tetragonal MgFePt$_2$ (space group No. 123), +0.5% biaxial strain parallel to (001) | HSE06 hybrid DFT | volume: 15.0 Å³ per atom